Simulation summary

Ti grown pseudomorphically on Au(100), 1 ML
functional: r2SCAN+rVV10
electron work function: 3.78 eV
shortest interfacial bond length to substrate Au: 2.74 angstrom
net Bader charge per atom of the first layer: 0.83 e
size of the outermost atomic layer's Hirshfeld spin moment, per atom: 1.95 μB
top-layer d-band center, ε<sub>d</sub> − E<sub>F</sub>: 0.82 eV

loss of one Cl atom from adsorbed AlH(CH<sub>3</sub>)Cl to the surface, forming AlH(CH<sub>3</sub>)* and Cl*, on Al-terminated RuAl(100)
functional: rev-vdW-DF2
remark: this method missed its lab check
forward barrier E<sub>a</sub>,fwd, referenced to the adsorbed reactant: 0.61 eV
saddle-point energy with respect to the gaseous reactant: -1.67 eV

indium zinc oxide (amorphous, 1 In per 3 Zn), O atom (bonded to 2 In and 1 Zn; to 2 In and 2 Zn without the defect; 2.44 Å from the defect) at an O vacancy holding two H (charge +2; as one H on metal and a hydroxyl; the missing O was bonded to 2 In and 2 Zn; nearest metals Zn at 1.8 Å, Zn at 2.3 Å, In at 2.5 Å, In at 2.6 Å and Zn at 2.8 Å)
functional: HSE06 on r2SCAN geometries
remark: such values missed their lab check; a learned potential made the glass
C_Q(¹⁷O): 4.91 MHz

diamond (carbon), Pd<sub>C</sub> defect, chemical potentials referenced to the elemental phases
functional: rev-vdW-DF2 with HSE06 band edges
remark: not converged with the cell's size; not checked against measurements
defect formation energy E^f for a mid-gap Fermi level: 11.99 eV
equilibrium charge state for a mid-gap Fermi level: 0.00 e

isolated system of one neutral fluorine atom and one neutral krypton atom, lowest electronic state obtained, classical binary collision, repulsive part of the potential only, energy in the centre-of-mass frame
functional: scalar-relativistic Hartree-Fock
remark: not checked against measurements
cross section for momentum transfer at an energy of 100 eV: 2.72 Å²
cross section for momentum transfer at an energy of 300 eV: 1.65 Å²
cross section for momentum transfer at an energy of 1000 eV: 0.796 Å²
cross section for momentum transfer at an energy of 3000 eV: 0.356 Å²

the reaction Mo(CH2CHCH2)Cp(CO)2* → Mo(CH2CHCH2)(CO)2* + (Cp)* on Mo(110) precovered with 4.6 H per nm², 1.75 nm² cell
functional: harmonic transition-state theory on r2SCAN+rVV10//rev-vdW-DF2
remark: the same calculation in rev-vdW-DF2 missed its lab check on clean surfaces' barriers; may be too fast, as any rise to the separated fragments isn't counted; DFT didn't follow the whole path
log10(s<sub>r</sub>) at 300 °C, with s<sub>r</sub> the reactive sticking coefficient without blocking by the layer: 0.0

the gas-phase reaction PH2(OEt) → PH3 + MeCHO
functional: transition-state theory on PBE0-D3(BJ)
remark: not checked against measurements
log10 of the first-order rate coefficient at the high-pressure limit, in s⁻¹, at 200 °C: -20.9
log10 of the first-order rate coefficient at the high-pressure limit, in s⁻¹, at 300 °C: -14.9
log10 of the first-order rate coefficient at the high-pressure limit, in s⁻¹, at 400 °C: -10.7

amorphous multicomponent oxide with In, Ga and Zn cations in a mole ratio of 1:4:1, Ga atom (neighbours O at 1.83, 1.86 and 1.89 Å; H at 1.56 Å; nearest metal Zn at 2.99 Å; 1.56 Å from the defect) at interstitial H (charge -1; as H on metal; nearest metals Ga at 1.6 Å, Ga at 2.5 Å, In at 2.7 Å, Ga at 2.9 Å and Ga at 3.4 Å)
functional: r²SCAN
remark: not checked against measurements; a learned potential made the glass; usually not the lowest form at this charge; without the cell's charged background, about 0.2 eV higher per unit of positive charge; with the core hole its sign may differ
initial-state Ga 1s core-level binding energy shift relative to the Ga average in the defect-free film: -0.27 eV
defect-induced initial-state shift in the Ga 1s binding energy of the same atom: 0.01 eV

the reaction CCHCHCC* → CCHCHC* + C* on Ru(0001)
functional: rev-vdW-DF2
remark: not checked against measurements
energy of reaction with all species adsorbed separately: -0.61 eV

CCHCHCCHC adsorbed on the Ir(111) surface
functional: rev-vdW-DF2
nearest surface Ir distance from adsorbate C: 1.99 angstrom
max. C-C bond length (adsorbate): 1.45 angstrom
largest C-H bond length inside the adsorbate: 1.10 angstrom

indium gallium oxide (amorphous, 1 In per 2 Ga), Ga atom (neighbours O at 1.80, 1.83, 1.87 and 1.92 Å; nearest metal Ga at 2.93 Å; 1.91 Å from the defect) at an O vacancy (charge +2; the missing O was bonded to 1 In and 2 Ga; nearest metals Ga at 1.7 Å, Ga at 1.9 Å, In at 2.2 Å, In at 3.2 Å and Ga at 3.5 Å)
functional: HSE06 ΔSCF on r2SCAN geometries
remark: not checked against measurements; a learned potential made the glass; without the cell's charged background, about 0.2 eV higher per unit of positive charge
Ga 2p core-level binding energy shift relative to the Ga average in the defect-free film: 0.33 eV

elementary step Al(CH<sub>3</sub>)<sub>2</sub>F* → Al(CH<sub>3</sub>)<sub>2</sub>* + F* at the Al/Co-terminated (110) surface of CoAl
functional: r2SCAN+rVV10//rev-vdW-DF2
remark: this method puts whole depositions too far uphill; the slab's lower magnetic state isn't used
energy of reaction with all species adsorbed separately: 0.33 eV

uncovered (0001) face of alpha-phase Al<sub>2</sub>O<sub>3</sub>, reaction NH3 → NH2* + H* (dissociative adsorption), 1.37 nm² slab cell
functional: r2SCAN+rVV10
product-state bond length of the newly formed H–O bond: 0.97 angstrom
product-state bond length of the newly formed N–Al bond: 1.81 angstrom

iodine transfer from HfNI* to the Hf/N-terminated HfN(100) surface to give HfN* and I*
functional: rev-vdW-DF2
remark: the saddle has no imaginary mode on a rigid slab; the program warned about an electronic state; the saddle is mainly another motion than the bond's breaking
TS Hf···I distance (bond cleavage): 5.57 angstrom
q<sub>ads</sub>(TS), net Bader charge: -1.04 e
zero-point energy contribution to the forward activation barrier: -0.01 eV

amorphous multicomponent oxide with In, Ga and Zn cations in a mole ratio of 1:3:2, Ga atom (with a share of the trapped electrons; neighbours O at 1.88, 1.90 and 1.94 Å; nearest metal Ga at 2.51 Å; 1.44 Å from the defect) at an O vacancy (charge 0; the missing O was bonded to 1 In and 3 Ga; nearest metals Ga at 1.4 Å, Ga at 1.5 Å, Ga at 2.4 Å, In at 2.4 Å and Ga at 3.2 Å)
functional: r2SCAN ΔSCF
remark: not checked against measurements; a learned potential made the glass
Ga 2p core-level binding energy shift relative to the Ga average in the defect-free film: -0.18 eV

oxidative attack by H<sub>2</sub>O<sub>2</sub> on the Si–H bond of SiH<sub>3</sub>-H in water, one-step oxidation pathway at c<sub>etchant</sub> = 1 M, model with 3 additional explicit H₂O
functional: ωB97M-V/C-PCM//B3LYP-D4
remark: this method missed its lab check
ΔG of the reactant complex vs. separated reactants (25 °C): 28.8 kJ/mol
ΔG‡ relative to separated reactants (Si-O and H-O forming, Si-H and O-O breaking, 25 °C): 143.1 kJ/mol
ΔG of the product complex vs. separated reactants (25 °C): -405.5 kJ/mol

cubic Y2O3 (Ia-3), Cl on O's site, in the growth that favours it most, with chemical potentials relative to the elements of -3.87 eV for Cl and -6.46 eV for O
functional: r2SCAN with HSE06 band edges
remark: not checked against measurements
defect formation energy at the valence band maximum (q = +1): -2.84 eV
defect formation energy at the valence band maximum (q = -1): 7.46 eV
defect formation energy E^f for a mid-gap Fermi level: -0.01 eV

gas-phase reaction MoOF4 + cyclo[NHSiH2NHSiH2] → MoO(cyclo[NSiH2NHSiH2])F3 + HF, second reactant: a molecular model of a silazane ring of two Si; surface modeled: silicon nitride
functional: transition-state theory with Eckart tunneling on ωB97M-V//ωB97X-D3(BJ) (ωB97X-V for some structures)
remark: not checked against measurements; a structure keeps a stray imaginary mode
log10 k at 100 °C (high-pressure limit, k in cm³ molecule⁻¹ s⁻¹): -17.6
log10 k at 200 °C (high-pressure limit, k in cm³ molecule⁻¹ s⁻¹): -17.0
log10 k at 300 °C (high-pressure limit, k in cm³ molecule⁻¹ s⁻¹): -16.6
log10 k at 400 °C (high-pressure limit, k in cm³ molecule⁻¹ s⁻¹): -16.3

cubic copper (Cu) (Fm-3m, No. 225), substitutional Al-Ru pair (both on Cu sites), 108-site supercell, pair separation 4.41 Å, lattice-site separation 4.37 Å, 2 common host neighbors
functional: RPBE on rescaled r2SCAN geometries
remark: the same calculation in r2SCAN missed its lab check on indium's pairs in Cu and Ag
binding energy (positive for attraction): 0.072 eV

hydroxylated (101) face of α-cristobalite SiO<sub>2</sub> with 4.9 OH nm⁻² present as single silanols, band of the Si-O stretch of O bonded to Ru and Si (one mode per cell) at the reacting site after the step O-H* + Ru(EtCp)(dmpd) → O-Ru(EtCp)* + Hdmpd (dmpd = 2,4-dimethylpentadienyl), lateral cell size 1.6 nm²
functional: GGA-PBEsol
remark: not checked against measurements; the product may have lower forms
infrared intensity I<sub>⊥</sub> (per cell, field perpendicular to the surface plane): 170 km/mol

K interstitial in a-Ta<sub>36</sub>Si<sub>14</sub>N<sub>50</sub>, initially placed in the largest voids and relaxed, averaged over sites
functional: r²SCAN
remark: not checked against measurements; a learned potential made the glass; the glass settled further at some sites
heat of solution relative to bulk K: 1.22 eV

gaseous CrO2(OH), name: hydroxodioxochromium
functional: PBE0-D3(BJ)//ωB97X-D3(BJ)
remark: not checked against measurements
vertical detachment energy of the anion: 3.13 eV

amorphous HfO<sub>2</sub> surface with an OH density of 6.7 nm⁻², reaction butanal → butanal* (bound by its C and its O), 1.19 nm² slab cell, gas phase at 10 Pa
functional: transition-state theory on HSE06-D3(BJ)//r2SCAN+rVV10
remark: r2SCAN+rVV10 missed its lab check on sticking probabilities; one patch of a glass that a learned potential made; the product can fall back, so it assumes a further step that takes 1 s; with estimated vibrations
log10 of net reaction events per site per second at 150 °C, disregarding competing reactions: -3.6
log10 of net reaction events per site per second at 250 °C, disregarding competing reactions: -5.3
log10 of net reaction events per site per second at 350 °C, disregarding competing reactions: -6.6
log10 of net reaction events per site per second at 450 °C, disregarding competing reactions: -7.6

gas-phase DI channel e⁻ + IF<sub>7</sub> → 2e⁻ + IF<sub>6</sub>⁺ + F
functional: B2GP-PLYP-D3(BJ)//ωB97X-D3(BJ)
remark: not checked against measurements
thermodynamic threshold (T = 0 K): 11.83 eV

indium gallium oxide (amorphous, 1 In per 1 Ga), In atom (bonded to 4 O; to 6 O without the defect; 3.62 Å from the defect) at interstitial H (charge -1; as a hydroxyl; nearest metals Ga at 2.4 Å, In at 2.6 Å, In at 2.7 Å, Ga at 2.8 Å and Ga at 2.9 Å)
functional: r²SCAN
remark: not checked against measurements; a learned potential made the glass; the structure isn't a minimum in HSE06; metals trap two of the electrons, and in HSE06 such forms are almost never as stable as charge +1; includes a lasting rearrangement of the glass; without the cell's charged background, about 0.2 eV higher per unit of positive charge; with the core hole its sign may differ
initial-state In 1s core-level binding energy shift relative to the In average in the defect-free film: 0.12 eV
defect-induced initial-state shift in the In 1s binding energy of the same atom: 0.53 eV

zinc blende indium phosphide, Sb<sub>P</sub> defect, neutral charge state, defect density 1×10²⁰ cm⁻³
functional: r2SCAN + T-matrix and Boltzmann transport
remark: this method missed its lab check
κ<sub>ph</sub> at T = 200 K: 39.9 W/(m·K)
κ<sub>ph</sub> at T = 400 K: 21.6 W/(m·K)
κ<sub>ph</sub> at T = 600 K: 14.6 W/(m·K)

CuCl<sub>2</sub> (001), reaction Cu* + 2 Cl* + 2 NH3(g) → Cu vacancy + CuCl2(NH3)2(g) at a top Cu atom (originally bonded to 4 Cl), lateral cell area of 1.67 nm²
functional: rev-vdW-DF2//r2SCAN+rVV10
remark: not checked against measurements; a lower magnetic state may exist; its electronic state is in doubt
overall reaction energy, normalised to the number of atoms removed: 0.80 eV

silicon-I, Sb<sub>Si</sub>-Au<sub>Si</sub> associate, total spin moment of 2 μB in the 0 charge state and 1 μB in the -1 charge state
functional: DD-r2SCAN + one-dimensional multiphonon theory with HSE06 coupling
remark: the spin is unsure; from an extrapolated curve; such values missed their lab check badly, and real capture can be far faster
direct NMP electron capture cross section, 300 K, charge state 0: 2.7e-17 cm²

free-standing wurtzite (P6_3mc) ZnO(11-20) slab with 10 cation layers, after adsorption of 2 H<sub>2</sub>O per 29 Å² on each of the two surfaces
functional: r2SCAN+rVV10
remark: not checked against measurements
0 K formation energy E<sub>form</sub> relative to wurtzite bulk (P63mc) and H<sub>2</sub>O(g): -34.3 meV per cation

regular Al–O bond near the amorphous Al<sub>2</sub>O<sub>3</sub>/bixbyite In<sub>2</sub>O<sub>3</sub>(001) heterojunction, 2.8 Å into the amorphous Al2O3 from interface 1, total charge 0, reaction: Al-O + H2 → Al-H + H-O
functional: r2SCAN+rVV10
remark: one path at one site in one model; the bonds that change differ from those named; not checked against measurements
E<sub>a</sub>,fwd: 0.83 eV
energy of the transition state relative to the final state: 0.62 eV
ΔE = E<sub>final</sub> − E<sub>initial</sub>: 0.21 eV

amorphous InGaZnO4 of low density (5.53 g/cm³), Ga atom (bonded to 4 O; 2.33 Å from the defect) at interstitial H (charge -1; as a hydroxyl; nearest metals Ga at 2.3 Å, Ga at 2.4 Å, Ga at 3.0 Å, Ga at 3.0 Å and Ga at 3.1 Å)
functional: LAK on r2SCAN geometries
remark: such values missed their lab check; a learned potential made the glass; metals trap two of the electrons, and in HSE06 such forms are almost never as stable as charge +1; includes a lasting rearrangement of the glass
C_Q(⁷¹Ga): 21.8 MHz

molecular N<sub>2</sub> trapped interstitially in an amorphous In/Ga/Zn oxide, In:Ga:Zn = 3:1:2, Fermi level at the CBM, referenced to gas-phase N<sub>2</sub>
functional: HISS
remark: a learned potential made the glass; not checked against measurements; without dispersion
standard deviation of the defect formation energy over void-adjacent sites (q = 0): 0.71 eV